Calculated properties

Within LDA, ZrTaCo₂Ni₂ in Imm2 (remark: doubtful: the average over energy may be far from the value at the Fermi level itself, and can even change the other way) is found to have a density of states within about 0.4 eV of the Fermi level of 1.190 states/eV per atom.

Within SCAN, silicon substituting for tin (SiSn) in delta-AuSn (doped with 4.17% silicon) (remark: doubtful) is found to have a density of states within about 0.4 eV of the Fermi level of 0.400 states/eV per atom.

Within r2SCAN+rVV10, a neutral missing niobium atom (VNb) in Ti₂NbMn₃ in P4/mmm (24 atoms per supercell) (remark: doubtful) is found to have a density of states within about 0.4 eV of the Fermi level of 0.866 states/eV per atom, a spin polarisation near the Fermi level of -51.52 %, a net spin moment of the cell of 13.73 μB and a largest spin moment on one atom of 2.605 μB.

A neutral missing germanium atom (VGe) in Sr₂Ga₂Ge in C2/m (30 atoms per supercell) was studied in HSE06, where its density of states within about 0.4 eV of the Fermi level equals 0.372 states/eV per atom.